Simulation summary

one Cs atom on a freestanding ML h-BN membrane with a tetra-vacancy (N site and its three nearest-neighbour sites empty) (where it lands) was studied in r2SCAN+rVV10 (remark: this method missed its lab check), where its perpendicular distance from the mid-plane of the sheet equals 1.96 Å.